First-principles data

trigonal N$_{8}$Th$_{6}$Y$_{3}$ (2$\bar{1}$$\bar{1}$2) surface (space group P$\bar{3}$1m, trigonal) | DFT-r2SCAN | work function φ 2.10 eV
tetragonal MnSe$_{2}$Zn (space group I$\bar{4}$2d, tetragonal) | DFT-HSE06 | largest local moment 4.40 μ_B | magnetisation μ$_{0M}$ 0.00 T | magnetic energy difference ΔE = E$_{other}$ − E$_{FM}$ (lowest-energy other order) -48 meV per magnetic atom
orthorhombic Se$_{2}$Si (space group Ibam, orthorhombic), wavelength: 248, thickness: 2000, diameter: 50, bias: 3, gap: HSE06, bands: semilocal | HSE06, with r²SCAN's spin-orbit correction | calculated bandgap of the photodiode absorber 3.25 eV
rhombohedral BHgS (space group R$\bar{3}$m, rhombohedral) | r²SCAN+rVV10 | transport spin polarization (negative if minority spins dominate) 0.00 % | rms Fermi velocity 8.26 10⁵ m/s | min. plasma freq. over all directions 0.96 eV | product of bulk resistivity and electron mean free path 36.6 10⁻¹⁶ Ω m² | product of bulk resistivity and mean free path along the most favourable axis 25.6 10⁻¹⁶ Ω m² | ρλ figure of merit along the least favorable axis 260.4 10⁻¹⁶ Ω m²
Ca3WO6 (space group R3), temperature: 300 | r²SCAN+U | largest eigenvalue of κ$_{lat}$ (r2SCAN+U, phonon BTE, T = 300 K) 5.16 W/mK | directionally averaged isotopically pure lattice thermal conductivity κ$_{lat}$ at 300 K from the Boltzmann transport equation with r²SCAN+U 4.79 W/mK | r2SCAN+U BTE 4ph share of heat-carrying phonon scattering at T = 300 K 3.8 % | MFP above which phonons contribute half of κ$_{L}$ at 300 K from the Boltzmann transport equation with r²SCAN+U 46.4 nm | lattice thermal conductivity along the a axis at 300 K from the Boltzmann transport equation with r2SCAN+U 5.16 W/mK | lattice thermal conductivity along the b axis at 300 K (BTE, r2SCAN+U) 5.16 W/mK
Al3Te5 (space group Pnnm) | DFT-r2SCAN | V/N 33.3 Å^3/atom
tetragonal LaRu$_{2}$Sn$_{2}$ (001) surface (space group P4/nmm, tetragonal) | DFT-r2SCAN | surface energy per unit area 1.20 J m⁻²
monoclinic CuGd$_{2}$O$_{6}$Ti (space group P2$_{1}$/m, monoclinic) | DFT-r2SCAN | bulk modulus B 172 GPa
tetragonal Ga$_{2}$NbVZn$_{4}$ (space group P4/mmm, tetragonal) | DFT-r2SCAN | bulk modulus B 137 GPa
rhombohedral Ge$_{3}$Ni$_{10}$O$_{16}$ (space group R$\bar{3}$m, rhombohedral), temperature: 300 | Boltzmann equation in PET-OMat, on a structure that the potential relaxed and DFT didn't | mean frequency-normalised phonon linewidth at 300 K from MLIP-based Boltzmann transport 1.70 % | proportion of lattice thermal conductivity due to interband phonon tunnelling at 300 K (Boltzmann transport, machine-learned interatomic potential) 5.00 % | 4ph share of the total scattering rate of heat-carrying phonons at 300 K (phonon BTE with an ML potential) 4.0 % | MFP below which phonons contribute 50% of κ$_{lat}$ at 300 K (ML potential, BTE) 84.3 nm
orthorhombic AgNbO$_{3}$ (space group Pmc2$_{1}$, orthorhombic) | an optimally tuned hybrid (PBE-based) | optimally tuned α$_{SR}$ 42.8 % | spatial spread of the Wannier orbital on which the hybrid functional is tuned 0.73 Å²
Ba6PdTi2O11 (space group Immm) | r²SCAN+rVV10 | V/N 15.8 Å^3/atom